Simulation summary

Compound, Symmetry, Functional, CIE L*, Colour parameter a*, CIE b*, CIELAB chroma C*
zirconium tritelluride, Cmcm, r2SCAN+rVV10, 68, 2, 2, 3